## monoclinic Al1 As4 Ga2 In1 [C2/m, no. 12], point defect Vac_{In}^{0}, 32-atom supercell, referenced to the pure elements
DFT (LDA) results
remark: doubtful: it includes the strain energy of another functional's geometry
defect formation enthalpy ΔH_f: 1.16 eV

## tetragonal K3VO4 (tripotassium vanadate) [I-42m, no. 121], (1 0 0) facet, 11.1 Å thick
HISS results
calculated bandgap energy: 5.02 eV

## orthorhombic Co5 Ga1 Mn6 [Cmmm, no. 65], (0 1 0) facet, 6.0 Å thick
hybrid DFT (HSE06) results
remark: doubtful: it includes the strain energy of another functional's geometry
surface formation energy: 1.74 J/m²

## tetragonal Ge2 La2 Pd5 [P4/mmm, no. 123]
AM05 results
N(E) within ~0.4 eV of E_F: 0.474 states/eV per atom